Calculated properties

With DFT-PBEsol, we obtain for PdAuSn6Sb2 (palladium gold tin antimonide) (space group C2, no. 5) a V/N of 24.3 A^3/atom.
Calculations on Rb3NaAu2Bi2 (space group Pm) with PET-OMat-S+D3(BJ) (machine-learned potential) yield a V/N of 35.0 A^3/atom.